Calculated properties

Within DFT-r2SCAN, Pb$_{6}$S$_{2}$TeSe$_{3}$ (No. 38) is found to have a V/N of 29.7 Å3/atom.